Simulation summary

PET-OMat-S (machine-learned potential) predicts that Ni3Ru [Pm-3m, no. 221] has a compression modulus of 206 GPa.

rVV10 gives perfluoronaphthalene (C10F8) (under 0.5 GPa pressure) a lowest zone-centre optic mode frequency (negative when imaginary) of 29.60 1/cm.

DFT-PBEsol gives V2Nb3Te4 [Cm, no. 8] a V/N of 20 Å3/atom.

MS0 predicts that CdNa2SiSe4 [I-42m, no. 121] has a V/N of 28 Å3/atom.

WC predicts that Li2K2SeTe [P4mm, no. 99] has a calculated minimum direct band gap of 2.309 eV.

SCAN0 gives PbSnMgTe3 [Imm2] a calculated band gap of 1.1 eV.

DFT-HSE06 gives Hg2Mg2S3Te [Pmmm, no. 47] a density of states N(E) averaged over approximately EF ± 0.2 eV of 0.089 states/eV per atom.

DFT-r2SCAN gives RbCO [I4/mmm] an average electron effective mass of 0.61 m₀.